First-principles data

Within HSE06, the N_B–H_i pair in hexagonal BN (at the measured lattice, charge -2, spin 1/2, about C1 symmetry, nucleus: B with 4 N at 1.48 to 1.51 Å, 1.5 Å from the atom with the most spin) (remark: in a test radical the isotropic part was over 25% off the all-electron value) is found to have a ¹¹B isotropic HFCC of -12.8 MHz and an A_dip(¹¹B) (A∥ = A_iso + 2A_dip) of 2.28 MHz.